According to hybrid DFT (HSE06), YScOS2 in P4/nmm (on the lattice of LaScOS2) has a calculated direct gap Eg,dir of 1.160 eV.

According to rev-vdW-DF2, ScPS4 in P-1 (-2.25% biaxial strain in the (001) plane) has a calculated direct gap Eg,dir of 1.682 eV.

According to HSE06+D3, monoclinic C₈H₄N₂ in P2₁/c has a calculated direct gap Eg,dir of 4.346 eV.

At the hybrid DFT (HSE06) level, Ba2Mg2Sb3 in C2/m shows a calculated direct gap Eg,dir of 0.810 eV.

At the GW (G0W0 from r2SCAN) level, monoclinic Ga₂ZrF₈ in C2/m (with the lattice vectors of TiGa₂F₈) shows a calculated direct gap Eg,dir of 7.276 eV.

According to rVV10, C32H30O8S2 in P-1 (at 2 GPa) has a calculated direct gap Eg,dir of 0.716 eV.

At the DD-PBE0 level, orthorhombic Zr₂HfGeO₈ in Cmmm shows a calculated direct gap Eg,dir of 4.265 eV.

At the mBJ level, rhombohedral SnSi₄C₅ in R3m shows a calculated direct gap Eg,dir of 3.100 eV.